DFT results

According to revTPSS, LaB12Pb (space group P4/mmm, no. 123) has an electronic DOS in a window of about ±0.4 eV centered on the Fermi energy of 0.090 states/eV per atom.